First-principles data

r²SCAN predicts that B substituting for Si at the Σ3 (112)[1-10] symmetric tilt grain boundary in diamond-cubic Si (substituting on the most compressed Si site, charge -1, one solute atom per 1.45 nm²) (remark: not checked against measurements; no finite-size charge correction; its zero is rough, as the thin grains aren't like the bulk) has a segregation energy relative to a substitutional site in bulk Si (negative = favorable segregation) of -0.26 eV.